Task: estimate the DFT (PBEsol) result for In2HfCl2Br4 (space group C2/m).
Answer: hole mass (harmonic mean over directions) 0.658 m_e

Q: What does vdW-DF3-opt1 give for NaIF2 (space group P63/mmc) (remark: doubtful: the gap is so narrow that the bands may be inverted)?
A: The hole mass (harmonic mean over directions) is 0.751 m_e.